Calculated properties

When As3Ga2In4Sb3 [Amm2] (shear strain of +6.75% between the [100] and [010] directions) is calculated with MACE-MPA-0 (machine-learned potential), the E(ε) − E(0) is 6.204 meV/atom and the tangential stress is 1.102 GPa.
We ran r2SCAN meta-GGA on Hf2N4NbTi [Imma] (ordering with Imma symmetry, 62% of pairs unlike) and found that its density of states within about 0.4 eV of the Fermi energy is 0.389 states/eV per atom and its relative energy vs. P2/m ordering is 18.12 meV/atom.
We ran DFT (PBE) on ordered Hf0.5Zr0.5N [P-6m2] (+3.6% [0001] uniaxial strain) (remark: without LO-TO splitting) and found that its maximum zone-center phonon frequency (no LO-TO splitting) is 568 1/cm.
When ordered Mg0.5Zn0.5Se [P3m1] (+2.25% [0001] uniaxial strain) is calculated with PBEsol+D3, the E(ε) − E(0) is 2.513 meV/atom and the uniaxial tensile stress (negative in compression) is 1.641 GPa.
When ordered AlP0.6As0.4 [Imm2] is calculated with r2SCAN meta-GGA, the reciprocal of the direction-averaged inverse hole effective mass is 0.421 mₑ.
When N3NbTa5 [Cm] (under biaxial strain of +1% in the (001) plane) is calculated with r2SCAN meta-GGA, the cell volume per atom is 13.5 Å³ per atom.
When ordered Ge0.5Si0.5O2 [I4_1md] (+2.25% [001] uniaxial strain) is calculated with PET-OMat-S (machine-learned potential), the E(ε) − E(0) is 6.161 meV/atom and the uniaxial tensile stress (negative in compression) is 9.771 GPa.
We ran DFT (PBEsol) on AlCoNiPt [Pmm2] (remark: doubtful) and found that its density of states within about 0.2 eV of the Fermi energy is 1.007 states/eV per atom, its average Fermi velocity is 2.316 10⁵ m/s, its spin polarisation near the Fermi level is -55.27 % and its largest local spin magnetic moment μ_spin is 1.188 Bohr magnetons.
When Cd2Te3Zn [Imm2] (under biaxial strain of -2% in the (010) plane) is calculated with DFT (PBEsol), the cell volume per atom is 31.3 Å³ per atom.
When a two-dimensional crystal of cadmium iodide is calculated with PBEsol+D3(BJ)+SOC, the ionization potential is 5.89 eV.
We ran HSE06 hybrid DFT on wurtzite gallium nitride and found that its theoretical bandgap energy is 2.97 eV. In experiments on GaN (P63mc), the band gap is 3.39 eV (wurtzite, 298 K).
When Cu3ZnO4 [Pm-3m] is calculated with DFT (PBE), the density of states within about 0.2 eV of the Fermi energy is 0.573 states/eV per atom.
We ran r2SCAN meta-GGA on SnSi7 [P-43m] and found that its Poisson's ratio (Voigt–Reuss–Hill average) is 0.219, its estimated Vickers hardness (empirical correlation) is 9.088 GPa, its polycrystalline longitudinal elastic wave velocity vl is 7.448 km/s, its transverse sound velocity vt of the polycrystalline aggregate is 4.466 km/s and its θD from elastic constants is 527.5 K.
When Cl3RbV [P6_3/mmc] (under biaxial strain of +2.25% in the (0001) plane) is calculated with DFT (PBE), the (0001) out-of-plane strain is -0.529 %.
When CsLiCu2I6 [I-4m2] (at 1.5 GPa) is calculated with DFT-LDA (remark: doubtful), the cell volume per atom is 30.2 Å³ per atom.
We ran DFT (PBEsol) on CuPt-ordered In0.5Ga0.5Sb [R3m] and found that its unit-cell edge length a is 4.467 Å, its c-axis length is 21.93 Å, its ρ_calc is 5.628 g cm⁻³, its ⟨dNN⟩ is 2.693 Å, its smallest first-neighbour distance of gallium is 2.646 Å and its maximum distance from Ga to its first-shell neighbors is 2.705 Å.